Simulation summary

InGa2BN4 [R3m, No. 160] was studied in HSE06, where its V/N equals 11 Å³/atom.